First-principles data

Compound & Case & Theory & Remark & Fraction of the band's vibrational character from the assigned motion [%] \\
\hline
α-cristobalite SiO2(101) with a single-silanol density of 4.9 nm⁻² & band of the bend of CH bonded to two C and Ir (mixed with the rock of CH2 bonded to two C; the 8th highest in wavenumber of 8 such; one mode per cell) at the reacting site after the step O-H* + Ir(EtCp)(cod) → O-Ir(cod)* + EtCpH (cod = 1,5-cyclooctadiene), lateral cell size 1.6 nm² & r2SCAN+rVV10 & the product may have lower forms & 40 \\